PBEsol run on monoclinic Au4Ag2Li3 [C2/m] finished: average volume per atom = 16 Å^3/atom
PBEsol run on tetragonal HfZr2Zn3 [P4/mmm], neutral Zr vacancy defect, 24-atom supercell, elemental reference states finished: formation energy = 2.4 eV
HISS run on monoclinic GeO2 [C2/m], (001) face, 10.5 Å thick finished: computed direct band gap = 5.815 eV; vs measured: bulk GeO2 (rutile, P42/mnm): band gap = 4.68 eV
HSE06 run on Ti3TaSn2 [P-3m1], (10-10) surface, 4.0 Å film finished: computed band gap = 0.0 eV
HSE06 run on orthorhombic Pb3TeO4I2 [Amm2] finished: cell parameter a = 5.712 Å, b-axis length = 5.732 Å, unit cell dimension c = 13.91 Å, mass per unit volume = 7.779 g cm⁻³, mean distance to the closest neighbouring atom = 2.449 Å, min. internuclear distance = 1.999 Å; vs measured: Pb3TeO4I2 (tetragonal): density = 7.73 g/cm³ (powder, X-ray density)
r2SCAN run on cubic Zr3Ag [Pm-3n], Pd on the Ag site, dopant: Pd, 25% finished: cell parameter a = 5.531 Å, average distance from the dopant site to its 12 nearest neighbors = 3.065 Å, relative change in volume per atom = -0.861 %
r2SCAN+SOC run on orthorhombic TiCoGe [Pnma], Si on the Ge site, 1 in every 8 substituted (remark: doubtful: it includes the strain energy of another functional's geometry) finished: substitutional energy = -0.6 eV
HSE06 run on InAl5As3Sb3 [P3m1], S substituting for Sb (site 3 of 3), 1 in 9 finished: substitutional energy = -0.1 eV
HSE06 run on Ta2CS2, sheet finished: work function φ = 5.5 eV
PBEsol run on cubic Rh7Ni [Fm-3m] finished: DOS near EF (about ±0.4 eV) = 1.420 states/eV per atom, spin polarisation near the Fermi level = -1.72 %, largest local magnetic moment (spin contribution) = 0.781 μ_B
MACE-MPA-0 (machine-learned potential) run on tetragonal FeRhCu2 [I-4m2], (100) face, 3.7 Å thick finished: E_surf = 1.6 J/m^2
HSE06 run on tetragonal Ba8Ca [I4/mmm] finished: DOS near EF (about ±0.2 eV) = 1.136 states/eV per atom
r2SCAN run on VSnGe [P3212] finished: Poisson's ratio from the Hill-averaged bulk and shear moduli = 0.231, aggregate compressional wave velocity VP = 5.173 km s⁻¹, transverse elastic wave velocity in the polycrystal = 3.058 km s⁻¹, Debye temperature derived from elastic moduli = 390.9 K
DD-r2SCANH run on delafossite CuAlO2 [R-3m] finished: computed largest energy gap near the Fermi level = 4.015 eV, computed gap between the highest occupied and lowest unoccupied levels = 4.015 eV
r2SCAN+D3(BJ)-ATM run on orthorhombic Nb6Mo5Ru [Immm], (001) face, 20.3 Å thick finished: work function φ = 4.5 eV
PET-MAD-S 1.6 (machine-learned potential) run on rhombohedral CsRb2Ag3Bi2 [R-3m] finished: average volume per atom = 36 Å^3/atom
r2SCAN run on rhombohedral Na3LaCl6 [R-3], (11-20) face, 14.0 Å thick finished: electron affinity = 3.0 eV
r2SCAN run on trigonal Zr6PdBi2 [P31m], Sn on the Bi site, 1 in every 6 substituted finished: DOS near EF (about ±0.4 eV) = 0.720 states/eV per atom
EAM (force field) run on trigonal Co4PdNi [P3m1], (11-20) face, 5.1 Å thick finished: E_surf = 2.0 J/m^2
r2SCAN run on tetragonal Mn4FeAl5 [P4/mmm] finished: DOS near EF (about ±0.4 eV) = 0.633 states/eV per atom, spin polarisation near the Fermi level = -45.27 %, largest local magnetic moment (spin contribution) = 2.662 μ_B
HSE06 run on Sc2RuIr, (110)-oriented slab, ca. 9 Å thick, outermost iridium exchanged for silver finished: computed band gap = 0.0 eV
r2SCAN run on monoclinic SrWO4 [C2/c], Ge on the W site, 1 in every 4 substituted finished: total spin magnetic moment of the cell = 1.999 μ_B, largest local magnetic moment (spin contribution) = 0.602 μ_B
HSE12s run on orthorhombic Mn2CoAl2B2 [Cmmm], (100) face, 7.1 Å thick (remark: doubtful: it includes the strain energy of another functional's geometry) finished: E_surf = 0.0 J/m^2
PBEsol+SOC run on CuV2O6 [P-1] finished: magnetic moment per atom = 0.1 μ_B/atom
rMS-RPBEl run on hexagonal Ti4CuGaN2 [P-6m2], neutral Ti vacancy defect (site 1 of 2), 32-atom supercell, elemental reference states (remark: doubtful: it includes the strain energy of another functional's geometry) finished: formation energy = 3.5 eV
LDA run on monoclinic Pb4Cd3TeS2Se4 [Cm] (remark: doubtful: it includes the strain energy of another functional's geometry) finished: ΔEf = -0.5 eV atom⁻¹
MS-PBEl run on W2TiMoSe8 [Pmm2] finished: DOS near EF (about ±0.4 eV) = 0.322 states/eV per atom
WC run on MnFe3 [P4/mmm], (110) surface, 7.8 Å film finished: work function φ = 5.0 eV
PBEsol run on cubic MgTaRuIr [F-43m], Li on the Mg site, 1 in every 8 substituted (remark: doubtful) finished: substitutional energy = 0.4 eV
r2SCAN run on orthorhombic InGa3P3As [Amm2], neutral H interstitial, 32 atoms per supercell finished: greatest distance moved by any host atom = 0.499 Å
r2SCAN run on orthorhombic In2GaN3 [C222_1], O on the N site (next to 1 Ga and 3 In), 1 in every 12 substituted finished: cell parameter a = 4.866 Å, b-axis length = 14.46 Å, unit cell dimension c = 4.839 Å, average distance from the dopant site to its 4 nearest neighbors = 2.169 Å, relative change in volume per atom = 0.962 %
PBEsol run on tetragonal MnCoGa [I4mm] (remark: without LO-TO splitting) finished: maximum zone-center phonon frequency (no LO-TO splitting) = 275 cm⁻¹